First-principles data

gaseous SnF4(py), name: tetrafluoro(pyridine)tin; G0W0@ωB97X-D3(BJ)//ωB97X-D3(BJ) (remark: not checked against measurements); binding energy of the occupied level numbered 20 from the HOMO, degenerate sets counted once: 26.7 eV; binding energy of the occupied level numbered 21 from the HOMO, degenerate sets counted once: 30.9 eV; binding energy of the occupied level numbered 22 from the HOMO, degenerate sets counted once: 35.0 eV; binding energy of the occupied level numbered 23 from the HOMO, degenerate sets counted once: 35.7 eV
gaseous ZnH(NiPr2), name: (diisopropylamido)hydridozinc; G0W0@ωB97X-D3(BJ)//ωB97X-D3(BJ) (remark: not checked against measurements); binding energy of the occupied level numbered 20 from the HOMO, degenerate sets counted once: 18.5 eV; binding energy of the occupied level numbered 21 from the HOMO, degenerate sets counted once: 19.4 eV; binding energy of the occupied level numbered 22 from the HOMO, degenerate sets counted once: 22.3 eV; binding energy of the occupied level numbered 23 from the HOMO, degenerate sets counted once: 22.9 eV; binding energy of the occupied level numbered 24 from the HOMO, degenerate sets counted once: 24.9 eV; binding energy of the occupied level numbered 25 from the HOMO, degenerate sets counted once: 27.2 eV